First-principles data

Calculations on Ti₂CSi (R3̄m, No. 166) with optB86b-vdW yield a density of electronic states g(E) within roughly 0.2 eV on either side of the Fermi level of 0.464 states/eV per atom and an average Fermi velocity of 4.058 10⁵ m/s.

With r2SCAN+rVV10, we obtain for rock-salt lutetium monosulfide a density of electronic states g(E) within roughly 0.2 eV on either side of the Fermi level of 0.390 states/eV per atom and an average Fermi velocity of 9.969 10⁵ m/s.